| Formula | Case | Theory | Remark | Binding energy (positive if bound) relative to interstitial F 8.6 Å into the In0.5Ga0.5As (Fermi level at the VBM of In0.5Ga0.5As) [eV] |
|---|---|---|---|---|
| As dangling bond (backed by one As, one Ga and one In) with added F near the interface of Al2O3 on As-terminated In0.5Ga0.5As(001) | 0.9 Å into the In0.5Ga0.5As from interface 1, the upper As-terminated (001) face of In0.5Ga0.5As against Al2O3 | HSE06 hybrid DFT | one site in one model; the carrier is trapped on other atoms nearby; the site was built around H, so may be tight; a lower structure may be missing; the passivant doesn't stay bonded at the defect; the defect moves or rebonds away from this site; not checked against measurements | 2.22 |